First-principles data

When Hf₀.₅Zr₀.₅O₂:Y (Pca2₁, 18.8% cation-site substitution, 4.69% of O sites vacant for charge balance) (fully relaxed (zero stress), one Hf₁₃Zr₁₃Y₆O₆₁ SQS realization, single ferroelectric domain, Voigt axes 1 ∥ long lattice vector and 3 ∥ P counted from fluorite) is calculated with r2SCAN (remark: not checked against measurements; the polar phase is strongly distorted; a more distorted form of the stress-free polar phase is lower), the piezoelectric coefficient d31 is 0.1 pm/V, the piezoelectric coefficient d32 is -1.7 pm/V, the piezoelectric coefficient d15 is 1.2 pm/V and the piezoelectric coefficient d24 is 9.7 pm/V.
When HfO₂:Er (Pca2₁, 18.8% cation-site substitution, 4.69% of O sites vacant for charge balance) (fully relaxed (zero stress), one Hf₂₆Er₆O₆₁ SQS realization, single ferroelectric domain, Voigt axes 1 ∥ long lattice vector and 3 ∥ P counted from fluorite) is calculated with HSE06 (remark: not checked against measurements; the polar phase is strongly distorted), the piezoelectric coefficient d31 is 1.3 pm/V, the piezoelectric coefficient d32 is -0.5 pm/V, the piezoelectric coefficient d15 is 4.4 pm/V and the piezoelectric coefficient d24 is 8.5 pm/V.
We ran r2SCAN on w-AlN:Sc with Sc at 41.7% of cation sites (zero stress, one Al₂₈Sc₂₀N₄₈ special quasirandom structure (SQS), single-domain) (remark: uncertain, as one strain is very soft) and found that its piezoelectric coefficient d31 is -11.9 pm/V and its piezoelectric coefficient d15 is -2.0 pm/V.
We ran r2SCAN+rVV10 on Ba- and W-codoped o-ZrO₂ (Pca2₁), Ba at 6.25% and W at 6.25% of the cation sublattice (fully relaxed (zero stress), one Zr₂₈Ba₂W₂O₆₄ SQS realization, single ferroelectric domain, Voigt axes 1 ∥ long lattice vector and 3 ∥ P counted from fluorite) (remark: not checked against measurements; uncertain, as one strain is very soft) and found that its piezoelectric coefficient d31 is -12.4 pm/V, its piezoelectric coefficient d32 is 3.3 pm/V, its piezoelectric coefficient d15 is -6.6 pm/V and its piezoelectric coefficient d24 is 25.3 pm/V.
When cation-deficient wurtzite Zn₀.₆₇Mg₀.₃₃O with 2.08% of cation sites vacant to compensate Sn on 2.08% of cation sites (zero stress, one Zn₃₀Mg₁₆SnO₄₈ special quasirandom structure (SQS), single-domain) is calculated with LDA (remark: the same calculation in r2SCAN+rVV10 missed its lab check; uncertain, as one strain is very soft; linear only in small strains), the piezoelectric coefficient d31 is -32.6 pm/V and the piezoelectric coefficient d15 is -10.4 pm/V.
We ran r2SCAN on polar orthorhombic (Pca21) ZrO2 with Yb on 12.5% of the cation sites and compensating vacancies on 3.12% of the O sites (stress-free, one quasi-random Zr28Yb4O62 cell, single domain, axis 1 the long one and 3 along the polarization as counted from fluorite) (remark: not checked against measurements; uncertain, as one strain is very soft) and found that its piezoelectric coefficient d31 is 1.2 pm/V, its piezoelectric coefficient d32 is -4.3 pm/V, its piezoelectric coefficient d15 is -1.6 pm/V and its piezoelectric coefficient d24 is 20.6 pm/V.
We ran r2SCAN+rVV10 on charge-compensated La/Gd co-doped polar orthorhombic ZrO₂ (Pca2_1) with La on 6.25% and Gd on 6.25% of cation sites and vacancies on 3.12% of O sites (fully relaxed (zero stress), one Zr₂₈La₂Gd₂O₆₂ SQS realization, single ferroelectric domain, Voigt axes 1 ∥ long lattice vector and 3 ∥ P counted from fluorite) (remark: not checked against measurements; the polar phase is strongly distorted; uncertain, as one strain is very soft) and found that its piezoelectric coefficient d31 is 16.3 pm/V, its piezoelectric coefficient d32 is -9.0 pm/V, its piezoelectric coefficient d15 is 11.8 pm/V and its piezoelectric coefficient d24 is 29.7 pm/V.
When Li and Ti co-doped wurtzite GaN (12.5% and 25% of cation sites, respectively) (zero stress, one Ga₃₀Ti₁₂Li₆N₄₈ special quasirandom structure (SQS), single-domain) is calculated with r2SCAN+rVV10 (remark: this method missed its lab check), the piezoelectric coefficient d31 is -3.2 pm/V and the piezoelectric coefficient d15 is -1.9 pm/V.
We ran r2SCAN on Hf₀.₅Zr₀.₅O₂:Sb (Pca2₁, 12.5% cation-site substitution, 3.12% of O sites vacant for charge balance) (fully relaxed (zero stress), one Hf₁₄Zr₁₄Sb₄O₆₂ SQS realization, single ferroelectric domain, Voigt axes 1 ∥ long lattice vector and 3 ∥ P counted from fluorite) (remark: not checked against measurements; uncertain, as one strain is very soft) and found that its piezoelectric coefficient d31 is -7.4 pm/V, its piezoelectric coefficient d32 is -7.0 pm/V, its piezoelectric coefficient d15 is -39.1 pm/V and its piezoelectric coefficient d24 is 11.1 pm/V.
We ran PBEsol on Li and Ta co-doped wurtzite GaN (12.5% and 12.5% of cation sites, respectively) (zero stress, one Ga₃₆Li₆Ta₆N₄₈ special quasirandom structure (SQS), single-domain) (remark: the same calculation in r2SCAN+rVV10 missed its lab check; the gap is narrow, which makes responses unsure) and found that its piezoelectric coefficient d31 is -1.5 pm/V and its piezoelectric coefficient d15 is -2.9 pm/V.
We ran HSE06 on ZrO₂:Tm (Pca2₁, 18.8% cation-site substitution, 4.69% of O sites vacant for charge balance) (fully relaxed (zero stress), one Zr₂₆Tm₆O₆₁ SQS realization, single ferroelectric domain, Voigt axes 1 ∥ long lattice vector and 3 ∥ P counted from fluorite) (remark: not checked against measurements; the polar phase is strongly distorted) and found that its piezoelectric coefficient d31 is 1.8 pm/V, its piezoelectric coefficient d32 is -2.9 pm/V, its piezoelectric coefficient d15 is 2.4 pm/V and its piezoelectric coefficient d24 is 7.6 pm/V.
We ran r2SCAN+rVV10 on polar orthorhombic (Pca21) ZrO2 with Mo on 12.5% of the cation sites and compensating vacancies on 6.25% of the cation sites (stress-free, one quasi-random Zr26Mo4O64 cell, single domain, axis 1 the long one and 3 along the polarization as counted from fluorite) (remark: not checked against measurements; uncertain, as one strain is very soft) and found that its piezoelectric coefficient d31 is -7.7 pm/V, its piezoelectric coefficient d32 is -5.0 pm/V, its piezoelectric coefficient d15 is -8.0 pm/V and its piezoelectric coefficient d24 is 14.1 pm/V.